Calculated properties

| Crystal | Space group | System | Method | Remark | Result |
|---|---|---|---|---|---|
| monoclinic HfO$_{2}$ | P2$_{1}$/c | $\mathrm{V_{O}}$-$\mathrm{V_{Hf}}$ pair, charge -3, spin 1/2, on the O site with 3 Hf at a mean 2.08 Å, about C1 symmetry, nucleus: O with 4 Hf at 2.12 to 2.26 Å, 4.88 Å from the atom with the most spin | DD-PBE0 on HSE06 geometries | - | Fermi contact hyperfine coupling a$_{iso}$ of ¹⁷O -7.91 MHz; axial component of the ¹⁷O hyperfine tensor, (A∥ − A$_{iso}$)/2 -1.15 MHz; spin density integrated over the atom's Voronoi cell 0.010 electrons |
| alpha-quartz O$_{2}$Si | P3$_{2}$21 | $\mathrm{Cu_{i}}$-$\mathrm{B_{Si}}$ pair, charge -1, spin 1/2, about C2 symmetry, nucleus: O with 2 Si at 1.61 to 1.62 Å, 4.61 Å from the atom with the most spin, mean of 2 alike | DD-PBE0 on HSE06 geometries | this charge is never the stable one | Fermi contact hyperfine coupling a$_{iso}$ of ¹⁷O -4.03 MHz; axial component of the ¹⁷O hyperfine tensor, (A∥ − A$_{iso}$)/2 -1.09 MHz; ¹⁷O quadrupolar coupling constant C$_{Q}$ -4.95 MHz; spin density integrated over the atom's Voronoi cell 0.006 electrons |
| α-Al$_{2}$O$_{3}$ | R$\bar{3}$c | $\mathrm{Fe_{Al}}$ center, charge +1, spin 1, about C1 symmetry, nucleus: O with 3 Al at 1.88 to 2.02 Å and 1 Fe at 1.90 Å, 1.9 Å from the atom with the most spin | DD-PBE0 on HSE06 geometries | - | Fermi contact hyperfine coupling a$_{iso}$ of ¹⁷O -0.66 MHz; axial component of the ¹⁷O hyperfine tensor, (A∥ − A$_{iso}$)/2 4.30 MHz; ¹⁷O quadrupolar coupling constant C$_{Q}$ -4.39 MHz; spin density integrated over the atom's Voronoi cell -0.023 electrons |
| InGaZnO4 | P2/m | W on In's site next to a vacancy of Ga, Ga and Zn ordered in rows, charge +2, spin 1, on the In site with 6 O at a mean 2.19 Å, about C1 symmetry, nucleus: O with 2 Ga at 1.89 to 2.17 Å and 2 Zn at 1.98 to 1.99 Å, 4.27 Å from the atom with the most spin | PBEsol on HSE06 geometries | - | Fermi contact hyperfine coupling a$_{iso}$ of ¹⁷O -5.75 MHz; axial component of the ¹⁷O hyperfine tensor, (A∥ − A$_{iso}$)/2 -6.29 MHz; spin density integrated over the atom's Voronoi cell 0.081 electrons |